Calculated properties

Task: estimate the rev-vdW-DF2 result for solid Co(C13H14) (C13H14 has SMILES c1c[cH-]c(CCCc2ccc[cH-]2)c1) (molecular crystal, space group Pc, 2 formula units per primitive cell).
Answer: mean Co-C bond length 2.090 Å, closest approach of carbon and hydrogen atoms in different molecules 2.68 Å, closest intermolecular C···C contact 3.32 Å, closest intermolecular H···H contact 2.29 Å and closest approach of cobalt and carbon atoms in different molecules 4.07 Å

Q: What does rev-vdW-DF2 give for solid Co(C5Me5)2 (molecular crystal, space group Cmce, 2 formula units per primitive cell) (remark: the crystal has an imaginary mode)?
A: The mean Co-C bond length is 2.094 Å, the closest intermolecular C···C contact is 3.42 Å, the closest approach of carbon and hydrogen atoms in different molecules is 2.85 Å and the closest intermolecular H···H contact is 2.41 Å.